DFT results

| Crystal | System | Method | Remark | C_Q(¹⁷O) [MHz] |
|---|---|---|---|---|
| melt-quenched amorphous InGaZnO₄ (quench rate 3 K/ps) | O atom (bonded to 4 In; to 4 In and 1 Zn without the defect; 3.54 Å from the defect) at interstitial H (charge -1; as a hydroxyl; nearest metals Ga at 2.3 Å, Ga at 2.5 Å, In at 2.7 Å, In at 2.9 Å and Ga at 2.9 Å) | LAK on r2SCAN geometries | such values missed their lab check; a learned potential made the glass; it may ionize in a larger cell; metals trap two of the electrons, and in HSE06 such forms are almost never as stable as charge +1; includes a lasting rearrangement of the glass | -1.32 |